Calculated properties

HSE06 predicts that the (110) surface of CaLaCuTe3 [P21/m] (7.7 Å film) has a surface energy σ of 0.4 J/m². PET-OMAD-S (machine-learned potential) predicts that a (10-11) slab of 2H-Ag (slab thickness = 4.4 Å) has a surface energy σ of 1.1 J/m². When Ag (phase not stated) is measured, the mean surface energy is 1.12 J/m² (at melting point). HSE06 predicts that a neutral yttrium-on-indium antisite in YSc2Pd4In [R-3m] (supercell size: 32 atoms) has a density of states within about 0.4 eV of the Fermi energy of 0.493 states/eV per atom. OFR2 predicts that a nitrogen dopant on an oxygen site (5-fold site) in Li3TaO4 [P2/c] (1 of 16 replaced) has a largest atomic spin magnetic moment of 0.532 μB. HSE06 predicts that a molybdenum dopant on a vanadium site in NbVCu2Ge4 [P4mm] (1 of 4 replaced) has a ΔE_sub of 0.3 eV. PBEsol gives Ga3AlNAs3 [Pmm2] a density of states within about 0.4 eV of the Fermi energy of 0.062 states/eV per atom. optB86b-vdW predicts that Ir2Rh [Immm] has a density of states within about 0.2 eV of the Fermi energy of 0.995 states/eV per atom and a Fermi-surface average of v_F of 5.499 10⁵ m/s. vdW-DF3-opt1 gives BeZn3SeTe3 [Cm] a calculated band gap E_g of 0.9 eV.